WC gives LuRhF6 (R-3) (remark: doubtful) an orientationally averaged effective hole mass (harmonic average) of 4.437 m0.

r2SCAN+D3(BJ)-ATM predicts that Na2ThCl6 (P-31m) has an orientationally averaged effective hole mass (harmonic average) of 1.768 m0 and an ω_max(Γ) of the simulation cell of 291.1 cm^-1.

rVV10 gives Pb4Be2S3Se3 (C2/m) an orientationally averaged effective hole mass (harmonic average) of 0.376 m0.

PBEsol+D3(BJ) predicts that Cd3Zn2STe4 (Cm) has an orientationally averaged effective hole mass (harmonic average) of 0.156 m0.

r2SCAN gives K2BeGeCl6 (R3) an orientationally averaged effective hole mass (harmonic average) of 5.717 m0.

HISS predicts that KMg2Cd2Bi3 (R-3m) (remark: doubtful: the gap is so narrow that the bands may be inverted) has an orientationally averaged effective hole mass (harmonic average) of 0.044 m0.

TASK gives HgAl4Sb4S (R3m) an orientationally averaged effective hole mass (harmonic average) of 0.248 m0.

SG4 predicts that K3VO4 (potassium orthovanadate) (Imm2) has an orientationally averaged effective hole mass (harmonic average) of 3.004 m0.

WC predicts that GeSiS2Se2 (C2) has an orientationally averaged effective hole mass (harmonic average) of 1.174 m0.

mTASK gives Cs2WO2S2 (C2/c) (remark: doubtful) an orientationally averaged effective hole mass (harmonic average) of 3.181 m0.

HSE06 gives KGaGeSe4 (I-4) (remark: doubtful) an orientationally averaged effective hole mass (harmonic average) of 1.063 m0.

vdW-DF-cx gives Li2ZnBr2Cl2 (Cmm2) (remark: doubtful) an orientationally averaged effective hole mass (harmonic average) of 1.292 m0.

mTASK gives KBa2PO (P4/mmm) an orientationally averaged effective hole mass (harmonic average) of 0.357 m0.

mTASK predicts that Mg4HgO5 (I4/m) (remark: doubtful) has an orientationally averaged effective hole mass (harmonic average) of 1.806 m0.

optB86b-vdW+U predicts that BaHfSiO5 (C2/c) (remark: doubtful) has an orientationally averaged effective hole mass (harmonic average) of 1.768 m0.

LDA gives KNa5O2S (Cm) (remark: doubtful) an orientationally averaged effective hole mass (harmonic average) of 6.128 m0.

optB88-vdW gives LuInGa2N4 (I-4) an orientationally averaged effective hole mass (harmonic average) of 1.595 m0.

HSE06+D3(BJ) predicts that SiGeBi2Se6 (P31m) has an orientationally averaged effective hole mass (harmonic average) of 0.326 m0, a G_H of 17.52 GPa, an aggregate Young's modulus Y (VRH) of 44.69 GPa, an ω_max(Γ) of the simulation cell of 462.3 cm^-1, an E_mix (ref. SiBiSe3 and GeBiSe3, both P-31m) of -1.061 meV/atom and a Poisson's ratio ν_H in the Hill approximation of 0.276.

r2SCAN+D3(BJ) gives Hf2ZrS4Se2 (P3m1) an orientationally averaged effective hole mass (harmonic average) of 0.330 m0.

vdW-DF-cx predicts that BiSb3P4Te4 (P1) (remark: doubtful: the gap is so narrow that the bands may be inverted) has an orientationally averaged effective hole mass (harmonic average) of 0.425 m0.

r2SCAN predicts that Cs2ScInBr6 (R-3) (remark: doubtful) has an orientationally averaged effective hole mass (harmonic average) of 0.666 m0.

MVS gives RbSnAs (R3m) an orientationally averaged effective hole mass (harmonic average) of 0.396 m0.

LDA gives Pb2LaTaO6 (R-3) (remark: doubtful) an orientationally averaged effective hole mass (harmonic average) of 0.881 m0.

rVV10 predicts that HfRuI2Br4 (C2/m) (remark: doubtful) has an orientationally averaged effective hole mass (harmonic average) of 5.687 m0.

LDA gives CdAt3 (C2) (remark: doubtful) an orientationally averaged effective hole mass (harmonic average) of 1.033 m0.

PBEsol gives AlInGa2O4F4 (Amm2) (remark: doubtful) an orientationally averaged effective hole mass (harmonic average) of 2.993 m0.

PBEsol predicts that GaAl3Sb3As (Pmm2) has an orientationally averaged effective hole mass (harmonic average) of 0.137 m0, a G_H of 31.37 GPa, an aggregate Young's modulus Y (VRH) of 79.42 GPa, an ω_max(Γ) of the simulation cell of 341.4 cm^-1, an E_mix (ref. GaAl3As4 and GaAl3Sb4, both Pmm2) of 25.64 meV/atom and a Poisson's ratio ν_H in the Hill approximation of 0.266.

r2SCAN predicts that CdZn4S2Se3 (R3m) has an orientationally averaged effective hole mass (harmonic average) of 0.322 m0.

TASK predicts that Li2CdSnTe3Se (Cm) (remark: doubtful) has an orientationally averaged effective hole mass (harmonic average) of 0.520 m0.

PBEsol gives CsRhSe2 (P-3m1) an orientationally averaged effective hole mass (harmonic average) of 1.165 m0, a G_H of 30.73 GPa, an aggregate Young's modulus Y (VRH) of 78.49 GPa, a C11 of 107.7 GPa and a C12 of 39.20 GPa.

SOGGA gives Be2Si2As3P (C2) an orientationally averaged effective hole mass (harmonic average) of 0.252 m0.

HSE06+D3(BJ) predicts that AsBi3P2 (Cm) (remark: doubtful: the gap is so narrow that the bands may be inverted) has an orientationally averaged effective hole mass (harmonic average) of 0.203 m0.